Calculated properties

1. RuAl(110)/w-AlN(0001)/RuAl(110) heterostructure under short-circuit boundary conditions, 8 cation planes thick, CsCl-type RuAl strained to fit the film, abrupt single-domain model, polarized from bottom to top, with one N moved from the film's outermost layer into the electrode at the bottom interface, one per 83 Å², neutral cell: spin-polarized r2SCAN+rVV10 on geometries relaxed without spin (remark: not checked against measurements; the electrode is strained by up to 6.2%) energy change on moving that nitrogen atom into the electrode 2.36 eV